First-principles data

r2SCAN gives Be₂MgTe₃ in Cmc2₁ a net magnetic moment μ of 0.0 μB per atom. r2SCAN gives HfNiGa in P-62m a net magnetic moment μ of 0.0 μB per atom.